DFT results

gaseous PHCl⁻, singlet, anion of: chlorohydridophosphorus / ωB97X-D3(BJ) / zero-point energy 0.224 eV